Simulation summary

SiHF3 (Cmc21) (external pressure of 4.5 GPa) was studied in HSE06+D3, where its calculated lowest direct bandgap equals 10.19 eV.
Within HSE06 hybrid DFT, NaSnIrH6 (P3m1) (on the lattice of NaPbIrH6) is found to have a calculated lowest direct bandgap of 2.720 eV.
Al2B3N5 (I-4m2) (ε_biax = +2% in the (100) plane, all other strains zero) was studied in DFT (PBEsol), where its calculated lowest direct bandgap equals 3.031 eV.
anticotunnite Li2O (biaxial ε∥ = -1.2%, (001) plane) was studied in HSE06 hybrid DFT, where its calculated lowest direct bandgap equals 7.672 eV.
Within DSH, Sn4HfS6Se4 (P3m1) is found to have a calculated lowest direct bandgap of 1.957 eV.
Within DFT-LDA, B3P2Sb (P3m1) (biaxial ε∥ = +1%, (0001) plane) is found to have a calculated lowest direct bandgap of 1.487 eV.
Within HSE06 hybrid DFT, LaNaTe2 (R-3m) is found to have a calculated lowest direct bandgap of 2.864 eV, a hole effective mass mh* harmonically averaged over directions of 0.777 mₑ, a Voigt–Reuss–Hill shear modulus of 16.14 GPa, a VRH Young's modulus of 40.56 GPa, an elastic stiffness constant C11 of 59.12 GPa and an elastic stiffness constant C12 of 17.77 GPa.
SnGaAgO4 (I-4) (lattice parameters set to AgScSnO4 values) was studied in HSE06 hybrid DFT, where its calculated lowest direct bandgap equals 2.654 eV.